Cu₂HgSiSe₄ [I4̄], Bi at the Si position, 1 in 4; PBEsol+D3(BJ); theoretical HOMO-LUMO gap 0.000 eV
Pb₃S₂Se [I4/mmm]; PBEsol; theoretical HOMO-LUMO gap 0.157 eV
MnCr₂S₄ [Fd3̄m], neutral S interstitial, 28-atom cell; PBE; theoretical HOMO-LUMO gap 0.193 eV
ScGe₂SbTe₅ [P3m1], neutral antisite Ge on the Te sublattice (next to 3 Sc), 36-atom cell; PBEsol; theoretical HOMO-LUMO gap 0.000 eV
InGa₃Sb₃As [Amm2]; r2SCAN; theoretical HOMO-LUMO gap 0.000 eV
Ga4Se3S [P3m1], neutral S-on-Se antisite (site 2 of 3), under +2% of biaxial strain in the (0001) plane, 32-atom cell; HSE06+D3(BJ); theoretical HOMO-LUMO gap 1.327 eV
In₃As₂Sb [P3m1]; mBJ; theoretical HOMO-LUMO gap 0.000 eV
CdAs₂ [I4₁22], Ga at the Cd position, 1 in 8; PBEsol; theoretical HOMO-LUMO gap 0.000 eV
ZrSnSe₄, neutral Se-site vacancy (next to 2 Sn and 1 Zr) in a sheet, 36-atom cell; PBE; theoretical HOMO-LUMO gap 0.000 eV
Hg₂SeS [P4̄m2]; LDA; theoretical HOMO-LUMO gap 0.000 eV
antifluorite Mg2Ge [Fm-3m]; PBEsol; theoretical HOMO-LUMO gap 0.071 eV; theoretical widest band gap in the vicinity of the Fermi level 0.430 eV [observed: band gap = 0.55 eV (cubic)]
In2PSb [P3m1], neutral In-on-Sb antisite (site 2 of 2), 32-atom cell; rSCAN; theoretical HOMO-LUMO gap 0.000 eV
WMoSe₂Te₂ [P3m1], Sb at the W position, 1 in 4; r2SCAN+D3(BJ); theoretical HOMO-LUMO gap 0.000 eV
Ga₄P₃N [Cm]; PBE; theoretical HOMO-LUMO gap 0.000 eV
CdHgSSe [P3m1]; PBE+D3(BJ); theoretical HOMO-LUMO gap 0.000 eV
W₃MoS₄Se₄ [P6̄m2], Cl at the Se position (next to 3 Mo), 1 in 12; GFN1-xTB (tight binding); theoretical HOMO-LUMO gap 0.000 eV
Al₄AsSb₂P [Pm], neutral P-site vacancy, 32-atom cell; RPBE; theoretical HOMO-LUMO gap 0.000 eV
In₄GaP₂As₃ [Cm], neutral As-site vacancy (site 2 of 3), 30-atom cell; PBE; theoretical HOMO-LUMO gap 0.000 eV
In₃GaN₃As [Cm], C at the N position (site 2 of 3), under +1% of biaxial strain in the (11-20) plane (on the ordered crystal's own axes), 1 in 12; optB88-vdW; theoretical HOMO-LUMO gap 0.000 eV
CsRbPdCl₆ [F4̄3m], neutral Cl-site vacancy, 36-atom cell; LDA; theoretical HOMO-LUMO gap 0.317 eV
rutile TiO₂, neutral interstitial Li, 24-atom cell; PBE0; theoretical HOMO-LUMO gap 0.000 eV
GaAlB₂N₄ [P3m1], Hg at the Ga position, 1 in 4; r2SCANh; theoretical HOMO-LUMO gap 0.000 eV
Ga₅As₃Sb₂ [Cm], Sn at the As position (site 1 of 3), 1 in 9; PBEsol; theoretical HOMO-LUMO gap 0.000 eV
WMoSTe₃ [P3m1], neutral S-site vacancy, 24-atom cell; LDA; theoretical HOMO-LUMO gap 0.039 eV
PtS [P42/mmc]; GFN1-xTB (tight binding) (remark: doubtful: it relaxed to a cell whose proportions differ from the given one's by over 8%); theoretical HOMO-LUMO gap 0.000 eV
W2MoSi6 [C222], Sb substituting for Si (next to 3 Mo, 5 Si and 2 W), 1 in 24; PBEsol; theoretical HOMO-LUMO gap 0.000 eV
rock-salt SnSe [Fm3̄m], neutral antisite Sn on the Se sublattice, 32-atom cell; PBEsol (remark: doubtful: the moment doesn't fit the electron count, so bands are partly filled on this k-mesh); theoretical HOMO-LUMO gap 0.000 eV
InGa₂N₃ [P3m1], neutral In-site vacancy (site 1 of 2), 36-atom cell; r2SCAN; theoretical HOMO-LUMO gap 0.000 eV
PtPdSe₄ [P2₁/c]; PBE; theoretical HOMO-LUMO gap 0.166 eV
C [R-3m], O substituting for C (site 2 of 2), 1 in 64; r2SCAN+rVV10 (remark: doubtful: the k-points may have missed a band edge, or a crossing of bands); theoretical HOMO-LUMO gap 0.175 eV
HgZnS₂ [P6₃mc], Au at the Hg position, 1 in 8; r2SCANh; theoretical HOMO-LUMO gap 0.000 eV
Ca₃GeO [Imma], Bi at the Ge position, 1 in 6; vdW-DF-cx; theoretical HOMO-LUMO gap 0.000 eV